Simulation summary

## amorphous Al2O3 with 7.2 OH per 100 Å² of surface, reaction C3H9OSi* + H* → C3H10OSi at a full inhibitor layer of hexamethyldisilazane (bound by SiMe3(NHSiMe3) + H* → SiC3H9* + SiC3H11N; 2.7 per nm²), 1.11 nm² cell
transition-state theory on rev-vdW-DF2//r2SCAN+rVV10 results
remark: r2SCAN+rVV10 missed its lab check on layers' densities and losses; one patch of a glass that a learned potential made; the slab has a lower form
Arrhenius activation energy of the forward reaction at 250 °C: 0.28 eV
log10[k₊ (s⁻¹)] for the forward reaction at 250 °C: 10.4
log k_b (base 10, backward reaction, s⁻¹) at 250 °C: 12.4
activation energy from the local Arrhenius slope for gaseous product desorption at 250 °C: 0.83 eV
log10(k_des/s⁻¹) of the gaseous product at 250 °C: 10.7

## bare W(110), reaction C4H7O* → C3H7* + CO* at a full inhibitor layer of butanoic acid (bound by nPrCOOH → C4H7O* + O* + ½ H2; 4.0 per nm²), 1.48 nm² cell
transition-state theory on r2SCAN+rVV10 results
remark: this method missed its lab check on layers' densities and losses
Arrhenius activation energy of the forward reaction at 250 °C: 1.80 eV
log10 of the forward pre-exponential factor (in s⁻¹) at 250 °C: 13.1
log10[k₊ (s⁻¹)] for the forward reaction at 250 °C: -4.2
log10 of the forward rate per site in s⁻¹ at 250 °C, ignoring the reverse reaction: -4.2

## amorphous SiO2 with 4.1 OH per 100 Å² of surface, reaction C5H15N2Si* + H* → CH4 + C4H12N2Si* at a full inhibitor layer of tris(dimethylamino)(methyl)silane (bound by SiMe(NMe2)3 + H* → SiC5H15N2* + C2H7N; 1.4 per nm²), 1.45 nm² cell
transition-state theory on optB88-vdW//r2SCAN+rVV10 results
remark: r2SCAN+rVV10 missed its lab check on layers' densities and losses; one patch of a glass that a learned potential made; the saddle may be that of another motion; the slab has a lower form
Arrhenius activation energy of the forward reaction at 250 °C: 2.57 eV
log10[k₊ (s⁻¹)] for the forward reaction at 250 °C: -10.7
log k_b (base 10, backward reaction, s⁻¹) at 250 °C: -17.1

## a-Si3N4 with 4.3 NH2/nm² and 4.3 NH/nm², reaction C4H11N* → C4H8 + H2N* + H* at a full inhibitor layer of butylamine (bound by BuNH2 → C4H11N*; 1.7 per nm²), 1.16 nm² cell
transition-state theory on rev-vdW-DF2//r2SCAN+rVV10 results
remark: r2SCAN+rVV10 missed its lab check on layers' densities and losses; its edge-sharing tetrahedra may be unusually reactive; one patch of a glass that a learned potential made; other bonds change too; the initial surface has a lower form; the slab has a lower form
Arrhenius activation energy of the forward reaction at 250 °C: 1.13 eV
log10[k₊ (s⁻¹)] for the forward reaction at 250 °C: 1.9

## bare Ru(0001), reaction CHO2* → H* + CO2 at a full inhibitor layer of HCOOH (bound by HCOOH → CHO2* + ½ H2; 7.6 per nm²), 1.57 nm² cell
transition-state theory on r2SCAN+rVV10 results
remark: this method missed its lab check on layers' densities and losses; a higher saddle may lie on the way
Arrhenius activation energy of the forward reaction at 250 °C: 0.81 eV
log10 of the forward pre-exponential factor (in s⁻¹) at 250 °C: 13.2
log10[k₊ (s⁻¹)] for the forward reaction at 250 °C: 5.4
log k_b (base 10, backward reaction, s⁻¹) at 250 °C: 12.8

## amorphous HfO2 with 6.7 OH per nm², reaction C3H7Cl2OSi* + H* → C3H8Cl2OSi at a full inhibitor layer of trichloro(propyl)silane (bound by Si(nPr)Cl3 + H* → SiC3H7Cl2* + HCl; 2.5 per nm²), 1.19 nm² cell
transition-state theory on ωB97M-V//r2SCAN+rVV10 results
remark: r2SCAN+rVV10 missed its lab check on layers' densities and losses; one patch of a glass that a learned potential made
Arrhenius activation energy of the forward reaction at 250 °C: 1.13 eV
log10[k₊ (s⁻¹)] for the forward reaction at 250 °C: 1.7
log k_b (base 10, backward reaction, s⁻¹) at 250 °C: 12.5
activation energy from the local Arrhenius slope for gaseous product desorption at 250 °C: 1.57 eV
log10(k_des/s⁻¹) of the gaseous product at 250 °C: 3.8